Simulation summary

With r2SCAN meta-GGA, we obtain for an O atom (bonded to 3 In and 1 Zn; 3.20 Å from the defect) at an O vacancy holding one H (charge -1; as H on metal; the missing O was bonded to 2 In, 1 Ga and 1 Zn; nearest metals In at 1.6 Å, In at 2.0 Å, Zn at 2.2 Å, Ga at 3.3 Å and Ga at 3.4 Å) in am-InGaZnO<sub>4</sub> (remark: not checked against measurements; a learned potential made the glass; metals trap two of the electrons, and in HSE06 such forms are almost never as stable as charge +1; without the cell's charged background, about 0.2 eV higher per unit of positive charge; with the core hole its sign may differ) an initial-state contribution to the O 1s binding energy shift from the average over O atoms in the defect-free film of -0.49 eV and an initial-state O 1s core-level binding energy shift relative to the same atom in the defect-free structure of -0.17 eV.